First-principles data

r²SCAN+U predicts that Cs₂V₂HBr₅ (space group No. 38) has a largest atomic moment of 1.97 μB, a magnetisation of 0.00 T and a lead of parallel spins over the best other order of -121 meV per magnetic atom.
r2SCAN gives YFe2B2 (space group I4/mmm) (remark: the magnetic order is undecided) a largest atomic moment of 1.70 μB, a magnetisation of 0.58 T, a size of the spin polarisation at Fermi level of 5 % and a lead of parallel spins over the best other order of 0.0 meV per magnetic atom.
r2SCAN gives GdScCl6 (space group R-3) a largest atomic moment of 6.95 μB, a magnetisation of 0.38 T and a lead of parallel spins over the best other order of 0.0 meV per magnetic atom.
r²SCAN+U predicts that V2Tc2O9 (space group Immm) has a largest atomic moment of 1.11 μB, a magnetisation of 0.00 T and a lead of parallel spins over the best other order of -236 meV per magnetic atom.
HSE06 predicts that AgFe₃Se₅ (space group No. 1) has a largest atomic moment of 3.72 μB and a magnetisation of 0.00 T.
r2SCAN predicts that NaMn₂N₂ (space group No. 139) (remark: the magnetic order is undecided) has a largest atomic moment of 2.96 μB, a magnetisation of 0.00 T and a size of the spin polarisation at Fermi level of 0.0 %.
r²SCAN+rVV10 predicts that Cs₂NiSe₂ (space group No. 2) has a largest atomic moment of 1.27 μB, a magnetisation of 0.00 T and a lead of parallel spins over the best other order of -19.2 meV per magnetic atom.
PBE gives HfTiSi (space group I4/mmm) a largest atomic moment of 0.05 μB, a magnetisation of 0.02 T and a size of the spin polarisation at Fermi level of 0.0 %.
r2SCAN predicts that V₃Te₂ (space group No. 139) (remark: the magnetic order is undecided) has a largest atomic moment of 1.77 μB, a magnetisation of 0.18 T and a size of the spin polarisation at Fermi level of 41 %.
r2SCAN predicts that V₂AlB₂ (space group No. 65) has a largest atomic moment of 0.87 μB, a magnetisation of 0.50 T, a size of the spin polarisation at Fermi level of 28 % and a lead of parallel spins over the best other order of 60 meV per magnetic atom.
r2SCAN predicts that CuRuF₈ (space group No. 2) has a largest atomic moment of 1.50 μB, a magnetisation of 0.00 T and a lead of parallel spins over the best other order of -11 meV per magnetic atom.
PBE gives Gd₂OS₂ (space group No. 14) a largest atomic moment of 6.78 μB, a magnetisation of 0.00 T and a lead of parallel spins over the best other order of -6 meV per magnetic atom.
PBE gives AlVO3 (space group R3c) a largest atomic moment of 1.52 μB, a magnetisation of 0.49 T, a size of the spin polarisation at Fermi level of 100 % and a lead of parallel spins over the best other order of 29 meV per magnetic atom.
PBE gives Sr₂CuFe₂N₃ (space group No. 15) a largest atomic moment of 1.90 μB, a magnetisation of 0.00 T, a size of the spin polarisation at Fermi level of 0.0 % and a lead of parallel spins over the best other order of -147 meV per magnetic atom.
PBE predicts that Pt₂MnAl (space group No. 139) has a largest atomic moment of 3.72 μB, a magnetisation of 0.00 T, a size of the spin polarisation at Fermi level of 0.0 % and a lead of parallel spins over the best other order of -15 meV per magnetic atom.
PBE predicts that TlCr₅Te₂Se₆ (space group No. 12) has a largest atomic moment of 2.78 μB, a magnetisation of 0.00 T, a size of the spin polarisation at Fermi level of 0.0 % and a lead of parallel spins over the best other order of -0.6 meV per magnetic atom.